Simulation summary

compound	space group	theory	remark	formation energy [eV/atom]	experiment
cubic ZrO2	-	DFT-PBEsol	-	-3.52	ZrO2 (monoclinic, P21/c): formation enthalpy = -1100.6 kJ/mol (298 K)
LaIr2	Fd-3m	MACE-MPA-0 (machine-learned potential)	-	-0.72	-
RbBr2Cl	P4/mmm, No. 123	RPBE	doubtful: it includes the strain energy of another functional's geometry	-0.98	-
Co9LuMg2	P63/mmc, No. 194	DFT-PBE	-	-0.08	-
OsMgSr2O6	Fm-3m, No. 225	DFT-r2SCAN	doubtful: it includes the strain energy of another functional's geometry	-2.48	-
Pd5SiSn	R3m, No. 160	PET-MAD-S 1.6 (machine-learned potential)	-	-0.36	-
TaTiC2	R3m, No. 160	PET-OMAD-S (machine-learned potential)	-	-0.14	-
Al2YN3	C2/c, No. 15	DFT (LDA)	doubtful: it includes the strain energy of another functional's geometry	-1.72	-
Zr2GaAgO6	P4/mmm, No. 123	DFT-PBE	doubtful: it includes the strain energy of another functional's geometry	-1.93	-
AgLiSb2F12	R-3m	PET-MAD-S 1.6+D3(BJ) (machine-learned potential)	-	-2.45	-
Au10InBi	C2	DFT-PBE	doubtful: it includes the strain energy of another functional's geometry	-0.01	-
Ti2Zr2HfN5	R-3m, No. 166	DFT-PBEsol	-	-1.93	-
GeSi2O6	C2, No. 5	rVV10	-	-2.47	-
InGa4P2Bi3	R3m, No. 160	DFT-PBE	doubtful: it includes the strain energy of another functional's geometry	-0.04	-
Fe2Si	P63/mmc	DFT (LDA)	doubtful: it includes the strain energy of another functional's geometry	-0.29	Fe2Si (phase not stated): formation enthalpy = -77.9 kJ/mol
Ni2Pd2GeSi3	Pm	PET-OMat-S (machine-learned potential)	-	-0.44	-